First-principles data

Compound; Space group; System; Method; Remark; Vertical transition energy for radiative electron capture, initial charge state 0 [eV]; E_opt (vertical), electron photoionization to the conduction band from charge -1 [eV]; Vertical luminescence energy for valence-band hole capture, initial defect charge -1 [eV]; Vertical photoionization energy for hole emission from charge state 0 [eV]
diamond (C); -; Be on a lattice site (Be_{C}), net spin 2 μB at charge 0 and 1 μB at charge -1; DD-r2SCAN; "the spin is unsure; such values missed their lab check"; 4.16; 4.69; 0.90; 1.43
diamond cubic Si; Fd-3m; Zn on Si's site next to interstitial Fe, net spin 4 μB at charge 0 and 3 μB at charge -1; DFT-r2SCAN; such energies were too low in their lab check; 0.21; 0.35; 0.43; 0.56